{"formula": "monoclinic C9H8Br2O3", "sg": "#4", "xc": "r2SCAN+rVV10", "gap slope with pressure [meV/GPa]": -94.5, "calculated gap slope with log volume [eV]": 1.50, "calculated least direct gap slope with log volume [eV]": 1.24, "hydrostatic bulk modulus [GPa]": 15.9}
{"formula": "triclinic C8H12ClN3O", "sg": "#2", "xc": "r2SCAN+rVV10", "electron density of states mass [m_e]": 5.6, "effective density of conduction states at 300 K [per cm³]": 3.3e+20, "distance to the next conduction band [eV]": 0.02, "hole mass [m_e]": 5.4, "hole density of states mass [m_e]": 6.9, "effective density of valence states at 300 K [per cm³]": 4.6e+20}
{"formula": "tetragonal Ga3Cu4PdY2", "sg": "#115", "xc": "r²SCAN", "formation energy [eV per atom]": -0.46}
{"formula": "Hf5ZrRu6", "sg": "Cmmm", "xc": "r²SCAN", "plasma frequency [eV]": 4.01, "rms Fermi velocity [×10⁵ m/s]": 7.58, "resistivity times mean free path [×10⁻¹⁶ Ω m²]": 24.0, "lowest plasma frequency [eV]": 3.92, "highest plasma frequency [eV]": 4.08, "resistivity times mean free path along best axis [×10⁻¹⁶ Ω m²]": 23.4}